| Compound | Space group | Case | Method | Remark | Result |
|---|---|---|---|---|---|
| As2Se3 | C2/m | free-standing 2D crystal, 1 monolayer | HSE06 | - | conduction band minimum below the vacuum level 4.22 eV |
| Pd2CaP2 | I4/mmm | - | LDA | - | density of states N(E) averaged over approximately EF ± 0.4 eV 0.372 states/eV per atom |
| (100) SnSrP surface | P4/nmm | thickness t = 10.8 Å | r²SCAN | - | vacuum work function 3.55 eV |
| (11-20) NbTiCN surface | R3m | thickness t = 6.1 Å | PBEsol | - | density of states N(E) averaged over approximately EF ± 0.2 eV 0.447 states/eV per atom |
| Pt4Se7Te | - | free-standing 2D crystal | r²SCAN | doubtful | conduction band minimum below the vacuum level 4.92 eV |
| Ta2GeTe | Imm2 | (010) surface, 7.2 Å film | PBE | - | density of states N(E) averaged over approximately EF ± 0.2 eV 0.533 states/eV per atom |
| Ti3ScN4 | Pm-3m | - | rSCAN | - | theoretical bandgap energy 0.00 eV |
| CSi7 | P-4m2 | Mg substituting for Si (site 2 of 4), 1 in 28 | PBEsol | doubtful | density of states N(E) averaged over approximately EF ± 0.4 eV 0.151 states/eV per atom |
| MoW3O12 | P4 | point defect Nb_W (site 1 of 3), site fraction 1/6 | PBE | - | theoretical occupied-unoccupied gap 0.000 eV |
| VCr2Se2Te4 | C2/m | - | rVV10 | - | density of states N(E) averaged over approximately EF ± 0.2 eV 0.522 states/eV per atom; spin polarization around the Fermi energy 51.19 %; highest spin magnetic moment among all atomic sites 2.524 Bohr magnetons |
| Ga2KRbH8 | Cmmm | - | PBEsol | - | cell parameter a 7.449 Å; lattice parameter b 7.455 Å; c-axis length 5.224 Å; density 3.115 g/cc; avg. NN distance rNN 1.924 Å; mean interatomic distance between gallium and its 6 nearest neighbouring atoms 1.800 Å |
| Ge9Si | R3m | - | PBE | - | theoretical largest spacing between adjacent energy levels near the Fermi level 0.211 eV; theoretical occupied-unoccupied gap 0.211 eV |
| In2PSb | P3m1 | (11-20) surface, 6.7 Å film | HSE06+D3(BJ) | - | conduction band minimum below the vacuum level 4.11 eV |
| brunogeierite (GeFe2O4) | - | point defect V_Ge[0], supercell size: 28 atoms | PBEsol | - | average outward breathing displacement of the defect's nearest neighbours 0.256 Å; maximum change in position of a host atom 0.257 Å |
| (100) monoclinic NbAlO4 surface | - | thickness t = 5.8 Å | PBEsol | - | surface energy γ 0.68 J/m2 |
| GaIn2Al3Te3Se3 | - | free-standing 2D crystal | rSCAN | doubtful: it includes the strain energy of another functional's geometry | ΔE_mix vs. isostructural 2D In5GaTe3Se3 and 2D Al5GaTe3Se3 -15.14 meV/atom |
| W2C | P-31m | neutral H interstitial, 27-atom cell | PBEsol | - | density of states N(E) averaged over approximately EF ± 0.4 eV 0.537 states/eV per atom |
| (010) Pt2GeSi surface | Pmc21 | thickness t = 6.0 Å | PBE | doubtful: it includes the strain energy of another functional's geometry | surface energy γ 1.70 J/m2 |
| (100) FeMgF4 surface | Cmmm | thickness t = 10.0 Å | PBE+U | - | net magnetization 0.67 μB/atom |
| LaSi2TaO8 | I-4m2 | - | PBEsol | - | lowest zone-centre optic mode frequency (negative when imaginary) 86.92 cm-1; relative permittivity εr (electronic contribution, averaged over directions) 4.292 |
| Al5Nb3 | Pmmm | - | PBEsol | - | density of states N(E) averaged over approximately EF ± 0.4 eV 0.524 states/eV per atom |
| Ge3Si | C2/m | - | LDA | doubtful: it includes the strain energy of another functional's geometry | E_f 0.01 eV/atom |
| Au2La | Imma | - | revPBE | - | density of states N(E) averaged over approximately EF ± 0.4 eV 0.724 states/eV per atom |
| BN | - | point defect V_B[0] in a sheet, supercell size: 32 atoms, chemical potential limit: N-rich | PET-OMat-S (machine-learned potential) | - | ΔEf 7.35 eV |